[r2SCAN+U] MnCaO₃ (space group Pnma), at 600 K: median free path (heat carriers) = 17 nm, median speed (heat carriers) = 4.3 km/s, median lifetime (heat carriers) = 3.3 ps
[r2SCAN] Mg2GaCr3S8 (space group R-3m): rms displacement along one axis at 298 K (Mg) = 0.092 Å, rms displacement along one axis at 298 K (Ga) = 0.093 Å, rms displacement along one axis at 298 K (Cr) = 0.077 Å, rms displacement along one axis at 298 K (S) = 0.084 Å
[r2SCAN] SnBi₂SrO₆ (space group R3): static permittivity = 37
[r2SCAN+rVV10 and r2SCAN] SmTlS₂ (space group R3̄m): electron Frohlich coupling = 2.50, electron polaron binding = 73 meV, electron polaron mass = 1.8 m_e, hole Frohlich coupling = 1.37, hole polaron binding = 40 meV, hole polaron mass = 0.44 m_e
[r2SCAN] Ag₃LaS₃ (space group R3̄): strongest infrared line = 174 cm-1, strongest infrared line's intensity = 915 km/mol, total infrared intensity = 2375 km/mol, highest polar longitudinal frequency = 289 cm-1
[r2SCAN and r2SCAN+rVV10] HgMgTe₂ (space group P4̄m2) (remark: signs depend on the cell's orientation): Pockels coefficient (r51) = 11.9 pm/V, Pockels coefficient (r13) = 7.10 pm/V
[r2SCAN+rVV10] Ba2TiSe3S (space group Immm) (remark: has imaginary modes): most imaginary phonon frequency = -121 cm-1
[r2SCAN] In₂PdLi (space group Fm3̄m): phonon energy below which half of the resistivity at 77 K lies = 7.5 meV
[r2SCAN+SOC] V₄SnO₁₂ (space group C2), positive charge carriers (holes) (remark: The holes are so heavy that they may hop rather than move in bands, which the calculation assumes): Seebeck coefficient at 900 K (doping 1e+18 per cm³) = 832 μV/K, Seebeck coefficient at 900 K (doping 1e+19 per cm³) = 634 μV/K, Seebeck coefficient at 900 K (doping 1e+20 per cm³) = 436 μV/K, Seebeck coefficient at 900 K (doping 1e+21 per cm³) = 238 μV/K
[r2SCAN and r2SCAN+rVV10] WAg₂S₄ (space group P4̄2m): electronic permittivity = 4.98, ionic permittivity = 0.36, refractive index = 2.23, birefringence = 0.234, reflectance below the gap = 0.145, electronic polarisability = 24.7 Å³ per formula unit
[r2SCAN+SOC] beta-Rb₂C₂O₄, positive charge carriers (holes) (remark: The holes are so heavy that they may hop rather than move in bands, which the calculation assumes): Seebeck coefficient at 900 K (doping 1e+18 per cm³) = 841 μV/K, Seebeck coefficient at 900 K (doping 1e+19 per cm³) = 642 μV/K, Seebeck coefficient at 900 K (doping 1e+20 per cm³) = 444 μV/K, Seebeck coefficient at 900 K (doping 1e+21 per cm³) = 245 μV/K
[r2SCAN] MgInCr4Se8 (space group F-43m), at 600 K: median free path (heat carriers) = 40 nm, median speed (heat carriers) = 2.3 km/s, median lifetime (heat carriers) = 15 ps
[r2SCAN] xenotime TbPO₄, at 300 K: frequency below which heat is carried in 100 nm grains (50%) = 87 cm-1, frequency below which heat is carried in 100 nm grains (90%) = 193 cm-1
[r2SCAN] AlB2-type ScB₂: mean phonon frequency (Sc) = 280 cm-1, mean phonon frequency (B) = 592 cm-1
[HSE06] WBa₂N₃ (space group P1̄): electronic permittivity = 5.93, refractive index = 2.43, birefringence = 0.222, reflectance below the gap = 0.174, electronic polarisability = 17.6 Å³ per formula unit
[HSE06+SOC] MgCuLaSe₃ (space group P2₁/m), positive charge carriers (holes): Seebeck coefficient at 600 K (doping 1e+18 per cm³) = 628 μV/K, Seebeck coefficient at 600 K (doping 1e+19 per cm³) = 430 μV/K, Seebeck coefficient at 600 K (doping 1e+20 per cm³) = 237 μV/K, Seebeck coefficient at 600 K (doping 1e+21 per cm³) = 70 μV/K